{"compound": "LiH2Cl", "space_group": "Amm2, #38", "method": "r2SCAN+rVV10", "m_e* [m_e]": 1.00}
{"compound": "TlPaVO5", "space_group": "C2/c, #15", "method": "r2SCAN", "electron eff. mass (9° off the (100) normal) [m_e]": 9.3, "electron m* (∥ b) [m_e]": 11, "electron effective mass at 9° from the c axis [m_e]": 18}
{"compound": "RbAs4O6F", "space_group": "P6/mmm, #191", "method": "r2SCAN+rVV10 shifted to the HSE06 gap", "refractive index n (λ → ∞)": 1.79, "electronic dielectric constant": 3.22, "n(589 nm)": 1.83, "Δn (long-wavelength limit)": 0.117, "Δn at 589 nm": 0.130, "reciprocal dispersive power": 31}
{"compound": "Fe7(HPO4)4(PO4)2", "space_group": "P-1", "method": "r2SCAN+U", "average volume of iron atoms by Bader partitioning [Å3]": 10.1, "average volume of hydrogen atoms by Bader partitioning [Å3]": 1.2, "average volume of phosphorus atoms by Bader partitioning [Å3]": 2.8, "average volume of oxygen atoms by Bader partitioning [Å3]": 14.3}
{"compound": "C3H2N6O2", "space_group": "P212121, #19", "method": "HSE06", "calculated bandgap [eV]": 5.1}
{"compound": "NdTeF", "space_group": "P4/nmm, #129", "method": "r2SCAN", "in-plane (ab) hole effective mass [m_e]": 0.31, "m*_h,∥c [m_e]": 8.6}
{"compound": "La2Rh5Zn2Bi", "space_group": "P4/mbm", "method": "r2SCAN", "interband ε_2 at 0.5 eV": 50, "interband ε_2 at 0.75 eV": 26, "interband ε_2 at 1 eV": 27, "interband ε_2 at 1.25 eV": 25, "interband ε_2 at 1.5 eV": 20, "interband ε_2 at 2 eV": 21}
{"compound": "CdBeBr4", "space_group": "P-42c", "method": "r2SCAN+rVV10 shifted to the HSE06 gap", "photon energy hν at the 1 per micron onset of direct absorption [eV]": 4.45, "calculated blueshift of the absorption onset from the bandgap [eV]": 0.10, "photon energy hν at the 10 per micron onset of direct absorption [eV]": 5.10, "coefficient of direct absorption for 589 nm light [per μm]": 0.00, "ideal solar cell efficiency for a 0.5 μm thick absorber with direct absorption only [%]": 0.0}
{"compound": "Au3HfTe4", "space_group": "P-43m, #215", "method": "r2SCAN+rVV10", "average volume of gold atoms by Bader partitioning [Å3]": 26.8, "average volume of hafnium atoms by Bader partitioning [Å3]": 14.9, "average volume of tellurium atoms by Bader partitioning [Å3]": 34.3}
{"compound": "NaAlW2O8", "space_group": "C2/c, #15", "method": "r2SCAN", "stiffness coefficient c44 [GPa]": 29.2, "stiffness coefficient c55 [GPa]": 24.7, "stiffness coefficient c66 [GPa]": 32.0, "stiffness coefficient c15 [GPa]": -0.5, "stiffness coefficient c25 [GPa]": -16.3, "stiffness coefficient c35 [GPa]": -8.0}
{"compound": "La6AsP2Te3", "space_group": "C2/m, #12", "method": "r2SCAN+rVV10", "hyperbolic spectral bandwidth Δ(ħω) [eV]": 0.09, "mean interband ε″ (800–2500 nm)": 6.0}
{"compound": "OsO2", "space_group": "P42/mnm", "method": "r2SCAN", "CIELAB lightness L*": 86, "CIELAB a*": -12, "b*": 72, "CIELAB chroma C*": 73}
{"compound": "Ca5PtAg4", "space_group": "P4/mmm", "method": "r2SCAN", "reflectance at 450 nm [%]": 54, "reflectance at 550 nm [%]": 69, "reflectance at 633 nm [%]": 72, "reflectance at 650 nm [%]": 71}
{"compound": "SrMgAg4Sn2", "space_group": "R-3m, #166", "method": "r2SCAN", "CIELAB lightness L*": 80, "CIELAB a*": 1, "b*": 0.00, "CIELAB chroma C*": 1}
{"compound": "La5Pd2Ga", "space_group": "I4/mcm", "method": "r2SCAN", "small-sphere absorption in water over the 400–700 nm range [μm²/μm³]": 23, "small-sphere absorption in water over the 700–1350 nm range [μm²/μm³]": 4.3}
{"compound": "Pd6BiSb", "space_group": "P4/mmm, #123", "method": "r2SCAN", "interband ε_2 at 0.5 eV": 38, "interband ε_2 at 0.75 eV": 23, "interband ε_2 at 1 eV": 20, "interband ε_2 at 1.25 eV": 20, "interband ε_2 at 1.5 eV": 27, "interband ε_2 at 2 eV": 33}